Q: What does r2SCAN meta-GGA give for YIrGa (Pnma)?
A: The cell volume per atom is 19 A^3/atom.

Task: estimate the r2SCAN+rVV10 result for a (001)-oriented HfPd surface (Pmma).
Answer: surface energy σ 1.9 J/m2

Task: estimate the r2SCAN result for InP grown in a hydrogen ambient (10^−4 bar, 600 °C, anion share 0.7) with Mg at a doping level of 10^17.05 cm⁻³ and given a post-growth anneal at 600 °C.
Answer: log₁₀(p/cm⁻³) 17.03, acceptor ionization energy 0.0331 eV and μ − μ_sat -0.507 eV

Task: estimate the r2SCAN meta-GGA result for LiAl(CO3)2 (R-3).
Answer: net magnetic moment μ 0.0 μB/atom

Q: What does r2SCAN+rVV10 give for a (001)-oriented Ba2Nb4O7 surface (I4/mmm)?
A: The work function is 1.1 eV.

Q: What does r2SCAN+rVV10 give for HoScCl6 (F222)?
A: The density ρ is 3.15 g cm⁻³ and the decomposition energy ΔEd (compound minus competing phases) is 7 meV per atom.

Q: What does HSE (33% exchange) defect energies with mass action give for CdTe:Li ([Li] = 10^16.75 cm⁻³, growth temperature 1000 °C, anion share 0.8)?
A: The log₁₀(p/cm⁻³) is 17.51, the log10 dopant solubility [cm^-3] is 21.22 and the μ − μ_sat is -1.19 eV.

Task: estimate the r2SCAN+rVV10 result for Y2Ni2I (P-3m1).
Answer: net magnetic moment μ 0.0 μB/atom